Compound, Space group, Case, Theory, V/N [A^3/atom]
HfAg2, P4/nmm, at a pressure of 7.5 GPa, BLYP, 19
wurtzite-kesterite Ag2ZnSiS4, -, -, PET-OMAD-S (machine-learned potential), 20
BaCdBiH, P3m1, -, r2SCAN-L, 27
Ti2LiAl3, Cmmm, -, LDA, 15
Fe6AlGaGe4, Immm, -, SevenNet-l3i5 (machine-learned potential), 15
TaCuAl, P-62m, -, r²SCAN, 15
In2SnI4, C2/m, at a pressure of 1 GPa, r2SCANh+SOC, 38
ZrCuIn, F-43m, -, MACE-MPA-0 (machine-learned potential), 21